r2SCAN+rVV10 predicts that the reaction O-BMe2* + O3 → O-BMe(OOOMe)* (oxidant's insertion; following O-H* + BMe3 → O-BMe2* + CH4; the grafted B is bonded to one O of the surface) on hydroxylated α-cristobalite SiO<sub>2</sub>(101) with 4.9 single silanols per nm² (slab model with a 1.63 nm² lateral cell) (remark: other bonds change too) has a new B-O bond length in the product of 1.38 Å and a new C-O bond length in the product of 1.43 Å.